First-principles data

Calculations on BaAg2Se2 (space group P-3m1) with r2SCAN+rVV10 yield a density ρ of 6.48 g/cm3, a decomposition energy ΔE_d (compound minus competing phases) of 18 meV/atom and an atomization energy per atom of 3.82 eV per atom. Calculations on PdSeF (space group P42/mmc) with r2SCAN+rVV10 yield a density ρ of 5.70 g/cm3, a decomposition energy ΔE_d (compound minus competing phases) of 81 meV/atom, an atomization energy per atom of 3.56 eV per atom and a Fermi-level density of states of 0.30 per eV per atom. Calculations on Ag4BrF2 (space group P4/mmm) with r2SCAN+rVV10 yield a density ρ of 7.41 g/cm3, a decomposition energy ΔE_d (compound minus competing phases) of 201 meV/atom, an atomization energy per atom of 2.90 eV per atom and a Fermi-level density of states of 0.23 per eV per atom. Calculations on Li3Ga (space group Pm-3m) with PBE yield a density ρ of 2.26 g/cm3, a decomposition energy ΔE_d (compound minus competing phases) of 63 meV/atom, an atomization energy per atom of 2.03 eV per atom and a Fermi-level density of states of 0.44 per eV per atom. With PBE, we obtain for MgSnTeO6 (space group P312) a density ρ of 5.88 g/cm3, a decomposition energy ΔE_d (compound minus competing phases) of 56 meV/atom and an atomization energy per atom of 4.39 eV per atom. With r2SCAN+rVV10, we obtain for RbAlSiTe4 (space group C2/c) a density ρ of 3.82 g/cm3, a decomposition energy ΔE_d (compound minus competing phases) of 70 meV/atom and an atomization energy per atom of 3.31 eV per atom. Calculations on Ba2Zn3I (space group R-3m) with r2SCAN+rVV10 yield a density ρ of 5.01 g/cm3, a decomposition energy ΔE_d (compound minus competing phases) of 78 meV/atom, an atomization energy per atom of 2.48 eV per atom and a Fermi-level density of states of 0.65 per eV per atom. With r²SCAN, we obtain for Na3VSeS3 (space group Cc) a density ρ of 2.70 g/cm3, a decomposition energy ΔE_d (compound minus competing phases) of 18 meV/atom and an atomization energy per atom of 3.60 eV per atom. Calculations on SrSnS2 (space group Pm) with r²SCAN yield a density ρ of 4.33 g/cm3, a decomposition energy ΔE_d (compound minus competing phases) of 23 meV/atom and an atomization energy per atom of 4.20 eV per atom. Calculations on NaAlSi2O6 (space group P4_32_12) with r²SCAN yield a density ρ of 2.54 g/cm3, a decomposition energy ΔE_d (compound minus competing phases) of 27 meV/atom and an atomization energy per atom of 6.08 eV per atom. As measured, NaAlSi2O6 (jadeite, C2/c) has a density of 3.34 g/cm³ (specific gravity). Calculations on NaCuTe (space group P4/nmm) with r2SCAN+rVV10 yield a density ρ of 5.37 g/cm3, a decomposition energy ΔE_d (compound minus competing phases) of 30 meV/atom and an atomization energy per atom of 3.16 eV per atom. With r²SCAN, we obtain for BaCaH4 (space group Pmc2_1) a density ρ of 3.35 g/cm3, a decomposition energy ΔE_d (compound minus competing phases) of 38 meV/atom and an atomization energy per atom of 2.86 eV per atom.